Computed values

DFT-HSE06 predicts that a silicon–carbon defect pair (Si_C–C_i) in 4H-SiC (P6_3mc, No. 186) (4H polytype, charge +1, spin 1/2, on the quasi-cubic site of C, about Cs symmetry, nucleus: Si with 1 C at 1.90 Å and 4 Si at 2.18 to 2.33 Å, part of the defect, 1.9 Å from the atom with the most spin) (remark: this charge is never the stable one; the isotropic part lacks core polarization) has a ²⁹Si HFC Axx (principal value of smallest magnitude) of 19.3 MHz, a middle principal silicon-29 HFC value by magnitude of 26.1 MHz and a ²⁹Si A-tensor eigenvalue of greatest magnitude of 28.1 MHz.
DFT-HSE06 predicts that Au on Si's site next to interstitial Fe in diamond cubic Si (Fd-3m) (charge +1, spin 1, about Cs symmetry, nucleus: Si with 4 Si at 2.34 to 2.36 Å, 5.93 Å from the atom with the most spin) (remark: may be spin-contaminated; the isotropic part lacks core polarization) has a ²⁹Si HFC Axx (principal value of smallest magnitude) of 4.95 MHz, a middle principal silicon-29 HFC value by magnitude of 5.39 MHz and a ²⁹Si A-tensor eigenvalue of greatest magnitude of 11.5 MHz.
DFT-HSE06 gives a tantalum atom occupying a silicon lattice site (Ta_Si) in zincblende Si0.5Ge0.5 (F-43m, No. 216) (an ordered alloy, charge -1, spin 1, about Td symmetry, nucleus: Si with 4 Ge at 2.39 to 2.40 Å, 3.96 Å from the atom with the most spin, mean of 12 alike) (remark: the isotropic part lacks core polarization) a ²⁹Si HFC Axx (principal value of smallest magnitude) of -25.1 MHz, a middle principal silicon-29 HFC value by magnitude of -25.2 MHz and a ²⁹Si A-tensor eigenvalue of greatest magnitude of -27.4 MHz.